| formula | space group | method | result |
|---|---|---|---|
| batisite (Ti2BaNa2Si4O14) | Ima2, orthorhombic | DFT-r2SCAN | hole effective mass along [001] 1.5 m₀; effective hole mass parallel to a 1.9 m₀; hole eff. mass (b direction) 9.6 m₀ |
| CuPH2Se4 | P1 | DFT-r2SCAN | electric field gradient Vzz at Cu -1.13 ×10²¹ V/m²; Cu quadrupolar asymmetry parameter ηQ 0.57; size of the Cu NMR quadrupolar coupling CQ 6.00 MHz; highest nuclear quadrupole resonance frequency of copper 3.16 MHz; electric field gradient Vzz at P -3.53 ×10²¹ V/m²; P quadrupolar asymmetry parameter ηQ 0.80 |